Simulation summary

## IrAl (P3m1)
PBE results
a-axis length: 2.863 angstrom
unit-cell edge length c: 16.48 angstrom
theoretical density: 12.45 g/cm^3
avg. NN distance r$_{NN}$: 2.562 angstrom
d$_{min}$(Ir–first shell): 2.529 angstrom
longest center-to-vertex distance in the Ir coordination polyhedron: 2.863 angstrom
measured: IrAl (Pm-3m): density 13.709 g/cm³ (X-ray)

## CdPb$_{2}$SeTe$_{2}$ (No. 107), under biaxial strain of +2% in the (001) plane
r2SCAN results
a-axis length: 4.544 angstrom
unit-cell edge length c: 18.55 angstrom
theoretical density: 7.463 g/cm^3
avg. NN distance r$_{NN}$: 2.980 angstrom
d$_{min}$(Cd–first shell): 2.787 angstrom
longest center-to-vertex distance in the Cd coordination polyhedron: 3.217 angstrom

## TaVO4 (Cmmm)
PBE results
a-axis length: 6.617 angstrom
lattice constant b: 6.742 angstrom
unit-cell edge length c: 3.035 angstrom
theoretical density: 7.255 g/cm^3
avg. NN distance r$_{NN}$: 2.003 angstrom
d$_{min}$(Ta–first shell): 1.996 angstrom

## Ge$_{2}$Si (No. 44)
PBEsol results
a-axis length: 3.953 angstrom
lattice constant b: 11.84 angstrom
unit-cell edge length c: 5.573 angstrom
theoretical density: 4.416 g/cm^3
avg. NN distance r$_{NN}$: 2.405 angstrom
d$_{min}$(Ge–first shell): 2.397 angstrom

## CaLi$_{2}$O$_{4}$Sn (No. 164)
PBE+D3(BJ) results
a-axis length: 3.223 angstrom
unit-cell edge length c: 11.44 angstrom
theoretical density: 3.820 g/cm^3
avg. NN distance r$_{NN}$: 2.091 angstrom

## FHfN (No. 2), under biaxial strain of -1% in the (001) plane
PBE results
a-axis length: 5.518 angstrom
lattice constant b: 5.557 angstrom
unit-cell edge length c: 5.810 angstrom
theoretical density: 8.629 g/cm^3
avg. NN distance r$_{NN}$: 2.063 angstrom
d$_{min}$(F–first shell): 2.098 angstrom

## FeLiO$_{4}$Pd$_{2}$ (No. 129)
PBE+U results
a-axis length: 6.926 angstrom
unit-cell edge length c: 4.198 angstrom

## Mo$_{3}$Te$_{3}$Tl (No. 176)
PBEsol results
a-axis length: 9.422 angstrom
unit-cell edge length c: 4.562 angstrom
theoretical density: 8.285 g/cm^3
avg. NN distance r$_{NN}$: 2.835 angstrom
d$_{min}$(Te–first shell): 2.804 angstrom
longest center-to-vertex distance in the Te coordination polyhedron: 2.854 angstrom
measured: a = 9.441 Å